1. W(110), with half a layer of O in threefold hollows (2×1), reaction Hf(NMe2)4 → C8H23HfN4* + H* (by C-H scission, on the surface's metal atoms; Hf(NMe2)4 = tetrakis(dimethylamido)hafnium) at a full inhibitor layer of aniline (bound by aniline → C6H6N* + ½ H2; 3.5 per nm²), 1.70 nm² cell: r²SCAN+rVV10 d_TS(C–H), reacting atoms 1.65 angstrom, d_TS(H–W), reacting atoms 1.99 angstrom, d_TS(C–W), reacting atoms 3.50 angstrom
2. clean copper (111) surface, reaction [C2H5O]* + Hf(NMe2)4 → NMe2* + [C2H5O]Hf(NMe2)3 (Hf(NMe2)4 = tetrakis(dimethylamido)hafnium) at a full inhibitor layer of ethanol (bound by EtOH → C2H5O* + ½ H2; 4.7 per nm²), lateral cell area 1.48 nm², under 10 Pa of gas: transition-state theory on r²SCAN+rVV10 (remark: not checked against measurements; from a constrained structure, not a true saddle; the top may be a constrained point on the way into the layer; with estimated vibrations) activation energy for reaction out of the adsorbed state from the Arrhenius equation at 250 °C 0.70 eV, log10 of the first-order rate constant for reaction of the adsorbed species, in s⁻¹, at 250 °C 3.1, lg of the reactive collision probability at the surface at 250 °C -10.8
3. (101)-oriented α-cristobalite SiO2 with single ≡Si–OH groups at a surface concentration of 4.9 nm⁻², reaction O-H* + HfCp(NMe2)3 → O-Hf(C5H5)(NMe2)2* + HNMe2 (HfCp(NMe2)3 = (cyclopentadienyl)tris(dimethylamido)hafnium), 1.63 nm² supercell: rev-vdW-DF2//r²SCAN+rVV10 (remark: not checked against measurements) reaction energy from the separated reactants to the adsorbed products -1.97 eV, energy of the separated products relative to the separated reactants -1.38 eV, by-product desorption energy 0.59 eV
4. (0001) surface of wurtzite CoO bearing 5.7 bridging OH groups per square nanometre, representing cobalt native oxide, reaction Ru(tmm)(CO)3 → Ru(tmm)(CO)2* + CO (Ru(tmm)(CO)3 = tricarbonyl(trimethylenemethane)ruthenium) at a full inhibitor layer of butylphosphonic acid (bound by BuPO3H2 → PC4H10O3* + H*; 2.8 per nm²), 1.40 nm² supercell: HSE06-D3(BJ)//r²SCAN+rVV10 (remark: not checked against measurements) transition-state energy referenced to the reactants at infinite separation 1.79 eV, transition-state energy relative to the adsorbed state 2.42 eV, ΔE‡ shift of the TS level by the inhibitor (inhibited − uninhibited, best site on each) 0.61 eV
5. (OH + H)/Si(100)-(2×1) (1 OH and 1 H per dimer, all OH on the same side of the row), reaction Si-H* + RuCp2 → Si-Ru(C5H5)* + CpH (with further changes of bonds; RuCp2 = bis(cyclopentadienyl)ruthenium), 1.18 nm² supercell: optB88-vdW//r²SCAN+rVV10 (remark: not checked against measurements; the gaseous product is hardly bound there) reaction energy from the separated reactants to the adsorbed products 1.13 eV
6. amorphous Si3N4 with surface densities of 4.3 NH2 and 4.3 NH per nm², reaction N-H* + CCTBA → N-Co2(CO)6(C6H10·H)* (with further changes of bonds; CCTBA = dicobalt hexacarbonyl tert-butylacetylene), 1.16 nm² supercell: optB88-vdW//r²SCAN+rVV10 (remark: not checked against measurements; its edge-sharing tetrahedra may be unusually reactive; one patch of a glass that a learned potential made; other bonds change too; the slab has a lower form) reaction energy from the separated reactants to the adsorbed products -0.37 eV
7. a-HfO2 (6.7 OH/nm²), HfCl4 adsorbed on a full inhibitor layer of methanethiol (bound by MeSH + OH* → CH3S* + H2O; 3.3 per nm²), less one molecule per cell,, 1.19 nm² supercell: transition-state theory on r²SCAN+rVV10 (remark: not checked against measurements; one patch of a glass that a learned potential made; with estimated vibrations) Arrhenius activation energy of molecular desorption at 250 °C 1.59 eV, log10 of the pre-exponential for desorption of the adsorbed molecule without reaction, in s⁻¹, at 250 °C 17.8, log10 of the first-order rate constant for molecular desorption in s⁻¹ at 150 °C -1.1, log10 of the first-order rate constant for molecular desorption in s⁻¹ at 250 °C 2.5, log10 of the first-order rate constant for molecular desorption in s⁻¹ at 350 °C 5.0
8. O-covered TiN(111) (1 ML O in the sites the next N layer would occupy), 1/3 of the O carrying H, reaction O-H* + Hf(MeCp)2Me2 → O-Hf(MeCp)Me2* + MeCpH (Hf(MeCp)2Me2 = dimethylbis(methylcyclopentadienyl)hafnium), lateral cell area 1.62 nm², under 10 Pa of gas: transition-state theory on r²SCAN+rVV10 (remark: this method missed its lab check on sticking probabilities; a higher saddle may lie on the way; an unconfirmed saddle; with estimated vibrations) log10 of the site-normalized net reaction rate in s⁻¹ at 150 °C, with competing channels neglected -8.9, log10 of the site-normalized net reaction rate in s⁻¹ at 250 °C, with competing channels neglected -7.5, log10 of the site-normalized net reaction rate in s⁻¹ at 350 °C, with competing channels neglected -6.5, log10 of the site-normalized net reaction rate in s⁻¹ at 450 °C, with competing channels neglected -5.8
9. bare Mo(110) versus α-cristobalite SiO2(101) with 4.9 OCH3 per nm², initial uptake of Mo(CO)6 with no inhibitor, 10 Pa precursor partial pressure: transition-state theory on r²SCAN+rVV10 (no better than guessing on published processes) (remark: this method missed its lab check on sticking probabilities; first steps on ideal surfaces, not a film's selectivity; this approach missed its lab check on selectivity; uptake on Mo(110) may be too high; uptake on methoxylated cristobalite may be too low) log10 of the uptake rate on Mo(110) over that on methoxylated cristobalite (150 °C) 15.0, log10 of the uptake rate on Mo(110) over that on methoxylated cristobalite (250 °C) 12.9, log10 of the uptake rate on Mo(110) over that on methoxylated cristobalite (350 °C) 11.5
10. clean cobalt (0001) surface, reaction CoCp2 → C10H9Co* + H* (by C-H scission; CoCp2 = bis(cyclopentadienyl)cobalt) at a full inhibitor layer of aniline (bound by aniline → C6H6N* + ½ H2; 2.0 per nm²), less one molecule per cell,, lateral cell area 1.47 nm², under 10 Pa of gas: transition-state theory on r²SCAN+rVV10 (remark: not checked against measurements; an unconfirmed saddle; its electronic state is in doubt; with estimated vibrations) log10(k_rev/s⁻¹) at 250 °C 2.1
11. amorphous WO3 with 4.1 OH per nm² (a model of tungsten's native oxide), reaction [C4H9O3P]H* + MoO2Cl2 → [C4H9O3P]MoO2Cl* + HCl at a full inhibitor layer of butylphosphonic acid (bound by BuPO3H2 + OH* → PC4H10O3* + H2O; 1.4 per nm²), less one molecule per cell,, 1.46 nm² cell, gas at 10 Pa: transition-state theory on optB88-vdW//r²SCAN+rVV10 (remark: not checked against measurements; a chelated product may be lower; a lower path may exist; from a constrained structure, not a true saddle; one patch of a glass that a learned potential made; the products lie above the transition state; the separated products may be too high; with estimated vibrations) log10 of the site-normalized net reaction rate in s⁻¹ at 250 °C, with competing channels neglected -0.8, log10 of the site-normalized net reaction rate in s⁻¹ at 400 °C, with competing channels neglected -0.1, log10 of the site-normalized net reaction rate in s⁻¹ at 550 °C, with competing channels neglected 0.2
12. Ru(0001), with a full layer of H in fcc hollows, reaction Hf(NMe2)4 → HfC8H24N4(H)* (in which its N bonds to the surface's H, with what it took from the surface in brackets; Hf(NMe2)4 = tetrakis(dimethylamido)hafnium), 1.01 nm² cell: optB88-vdW//r²SCAN+rVV10 (remark: r2SCAN+rVV10 missed its lab check on barriers) transition-state energy relative to the adsorbed state 0.58 eV, transition-state energy referenced to the reactants at infinite separation -0.61 eV
13. 4H-SiC(0001), with one H on each top Si atom, reaction Mo(PhEt)2 → Mo(PhEt)* + PhEt (Mo(PhEt)2 = bis(ethylbenzene)molybdenum), 0.98 nm² cell: HSE06-D3(BJ)//r²SCAN+rVV10 (remark: not checked against measurements; a structure isn't fully relaxed; on the hexagonally stacked one of this polytype's two terraces) energy of the separated products relative to the separated reactants 0.11 eV
14. OH-terminated wurtzite ZnO(0001) with a bridging hydroxyl density of 5.6 nm⁻², reaction MoF6 → MoF5* + F*, 1.08 nm² supercell: HSE06-D3(BJ)//r²SCAN+rVV10 (remark: r2SCAN+rVV10 missed its lab check on barriers; other bonds change too; the polar slab has an unscreened field) transition-state energy referenced to the reactants at infinite separation -3.28 eV
15. hydroxylated monoclinic ZrO2(-111) with 4.5 bridging OH nm⁻², reaction O-H* + MoO2Cl2 → O-MoO2Cl* + HCl at a full inhibitor layer of butanethiol (bound by BuSH + OH* → C4H9S* + H2O; 3.0 per nm²), lateral cell area 1.33 nm², under 10 Pa of gas: transition-state theory on rev-vdW-DF2//r²SCAN+rVV10 (remark: not checked against measurements; from a constrained structure, not a true saddle; the products lie above the transition state; with estimated vibrations) activation energy for reaction out of the adsorbed state from the Arrhenius equation at 400 °C 1.14 eV, log10 of the first-order rate constant for reaction of the adsorbed species, in s⁻¹, at 400 °C 4.7, lg of the reactive collision probability at the surface at 400 °C -0.8
16. a-Al2O3 with 7.2 F/nm², reaction Hf(MeCp)2Me(OMe) → Hf(MeCp)2(OMe)* + Me* (Hf(MeCp)2Me(OMe) = methoxo(methyl)bis(methylcyclopentadienyl)hafnium), 2.22 nm² supercell: r²SCAN+rVV10 (remark: not checked against measurements; a structure isn't fully relaxed; one patch of a glass that a learned potential made; the slab has a lower form) reaction energy from the separated reactants to the adsorbed products -1.34 eV
17. amorphous MoO3 with 4.1 OH/nm² (model of the native oxide on Mo), reaction Hf(NMe2)4 → Hf(NMe2)3* + NMe2* (Hf(NMe2)4 = tetrakis(dimethylamido)hafnium) at a full inhibitor layer of acetic acid (bound by AcOH + OH* → C2H3O2* + H2O; 4.1 per nm²), less one molecule per cell,, 1.46 nm² supercell: r²SCAN+rVV10 (remark: not checked against measurements; a structure isn't fully relaxed; from a constrained structure, not a true saddle; one patch of a glass that a learned potential made; the reference layer relaxed to a lower form) ΔE‡ shift of the TS level by the inhibitor (inhibited − uninhibited, best site on each) -0.05 eV
18. Si0.5Ge0.5(100)-(2×1) with the dangling bond of each dimer atom saturated by one H, RuO4 adsorbed, 1.22 nm² supercell: transition-state theory on rev-vdW-DF2//r²SCAN+rVV10 (remark: not checked against measurements; a lower, reacted state exists; one random arrangement of the alloy) Arrhenius activation energy of molecular desorption at 250 °C 0.30 eV, log10 of the first-order rate constant for molecular desorption in s⁻¹ at 150 °C 11.4, log10 of the first-order rate constant for molecular desorption in s⁻¹ at 250 °C 12.2, log10 of the first-order rate constant for molecular desorption in s⁻¹ at 350 °C 12.6, log10 of the first-order rate constant for molecular desorption in s⁻¹ at 450 °C 12.9